First-principles data

Task: estimate the r2SCAN result for Li3DyPd8Sn4 (space group #221).
Answer: shear elastic modulus 37 GPa and Young's modulus (Y) 100 GPa

Q: What does r2SCAN give for Cs2NaGaP2 (space group #72)?
A: The shear elastic modulus is 14 GPa and the Young's modulus (Y) is 35 GPa.